r²SCAN run on Zn2Ge2P3Bi (space group C2) (remark: doubtful) finished: direction-averaged optical dielectric constant = 14.25, directionally averaged long-wavelength refractive index = 3.775
r²SCAN run on Bi2Ga2In3 (space group C2/m) (remark: doubtful: it relaxed to a cell whose proportions differ from the given one's by over 8%) finished: formation energy = 0.06 eV atom⁻¹
r²SCAN run on Ca3PbO5 (space group P-43m) finished: cell volume per atom = 16.3 A^3/atom
r²SCAN run on RuIr (space group P3m1) finished: ρ(300 K) = 8.7 micro-ohm cm
PET-MAD-S 1.6 (machine-learned potential) run on Na4Br3F (space group Pm-3m) (remark: doubtful: the cell and its end members may not have kept one structure) finished: energy of mixing ΔE_mix (reference states: NaF and NaBr, both in space group Fm-3m) = 138.5 meV/atom
HSE06 run on magnesium metavanadate (space group C2/m) finished: theoretical energy band gap = 4.26 eV
HSE06 run on Rb2LiTeF (space group P4/mmm) finished: theoretical Eg (direct) = 1.651 eV
r2SCAN+rVV10 run on Al2AsSbO8 (space group Cmmm) finished: formation energy = -2.36 eV atom⁻¹
HSE06 run on InTa3B (space group Pm-3m), in the Zr3InB lattice finished: theoretical energy band gap = 0.00 eV
PBEsol run on Ga2Cu2TeSe3 (space group C2) finished: polycrystalline transverse sound velocity = 2.257 km s⁻¹, Debye temperature from elastic constants = 265.1 K
LDA run on Cu3Li5 (space group P4/mmm) finished: theoretical energy band gap = 0.00 eV
PBEsol run on MoW2Ta3 (space group P4/mmm) finished: elastic stiffness coefficient c33 = 386.3 GPa, elastic stiffness coefficient c44 = 68.36 GPa, Drude ħω_p (rms average over x, y and z) = 7.901 eV, Drude ħω_p (ab-plane component) = 8.100 eV, bare c-axis plasma frequency ωp,c = 7.487 eV, ρ0λ averaged over transport directions = 6.798 10⁻¹⁶ Ω m²
PBEsol run on Al2B3As3Sb2 (space group Imm2) finished: B0 = 89 GPa
PBEsol run on SnZnZr4C2 (space group P-6m2) finished: cell volume per atom = 17.1 A^3/atom
rev-vdW-DF2 run on γ′-gallium monoselenide, biaxially strained by -3% in the (0001) plane finished: total energy per atom referenced to zero strain = 16.93 meV/atom, average in-plane stress (tensile positive) = -3.572 GPa
WC run on Hg4STe3 (space group P3m1) finished: lowest zone-center optical phonon frequency (negative if imaginary) = 16.41 cm^-1
TPSS run on ZnPdLaCa (space group Amm2) finished: near-Fermi-level density of states (DOS, window half-width ≈ 0.2 eV) = 0.755 states/eV per atom, average Fermi velocity = 3.294 10⁵ m/s
r²SCAN run on GaInP2 (space group Cm) finished: mean distance between the phosphorus site and the 4 closest atoms = 2.462 Å
r2SCAN+rVV10 run on HgSnSe2 (space group R3m) finished: theoretical Eg (direct) = 0.492 eV
PET-OMat-S (machine-learned potential) run on CrCu4In (space group F-43m) finished: cell volume per atom = 14.0 A^3/atom
PET-MAD-S 1.6 (machine-learned potential) run on InV2 (space group I4/mmm), biaxially strained by -1% in the (001) plane finished: total energy per atom referenced to zero strain = 1.960 meV/atom, average in-plane stress (tensile positive) = -1.990 GPa
LDA run on Ba2YS3 (space group P-3m1) finished: near-Fermi-level density of states (DOS, window half-width ≈ 0.2 eV) = 0.281 states/eV per atom
HSE12s run on BiY4AsO4 (space group Cmmm) (remark: doubtful: the cell and its end members may not have kept one structure) finished: energy of mixing ΔE_mix (reference states: Y2BiO2 and Y2AsO2, both in space group I4/mmm) = 10.68 meV/atom
PBEsol run on Na3K3O2S (space group Cm) finished: formation energy = -1.08 eV atom⁻¹
MACE-MPA-0 (machine-learned potential) run on RuW2 (space group Cmmm) finished: lowest zone-center optical phonon frequency (negative if imaginary) = 42.87 cm^-1
HSE06 run on Ti3ZrHf2N6 (space group C2/m), -0.8% uniaxial strain parallel to [100] finished: cell volume per atom = 10.5 A^3/atom
r²SCAN run on Ba2IrCu (space group R3m) finished: near-Fermi-level density of states (DOS, window half-width ≈ 0.2 eV) = 0.477 states/eV per atom, average Fermi velocity = 2.977 10⁵ m/s, Drude ħω_p (rms average over x, y and z) = 2.127 eV, Drude ħω_p (ab-plane component) = 1.855 eV, bare c-axis plasma frequency ωp,c = 2.586 eV, ρ0λ averaged over transport directions = 48.38 10⁻¹⁶ Ω m²
r2SCAN+rVV10 run on LiSb3O4Cl2 (space group Amm2), +1% biaxial strain in the (100) plane finished: theoretical Eg (direct) = 2.973 eV
HISS+SOC run on AuRb2H5 (space group I4mm), biaxially strained by +3.6% in the (001) plane finished: lowest zone-center optical phonon frequency (negative if imaginary) = 58.75 cm^-1
r²SCAN run on SrSnF6 (space group R-3m) finished: static εr = 12.3
optB86b-vdW run on SnInPd (space group P42/mmc) finished: near-Fermi-level density of states (DOS, window half-width ≈ 0.2 eV) = 0.363 states/eV per atom
r²SCAN run on Mg2AsP7 (space group P1), biaxially strained by +2% in the (001) plane finished: cell volume per atom = 20.8 A^3/atom